Pb₅Cu₂Se₆ (#8) | HSE06 hybrid DFT | birefringence at 248 nm on HSE06's bands 0.421 | refractive index at 248 nm on HSE06's bands 1.66
Rb₅PdO₂Te (#123) | HSE06 hybrid DFT | birefringence at 248 nm on HSE06's bands 0.053 | refractive index at 248 nm on HSE06's bands 2.04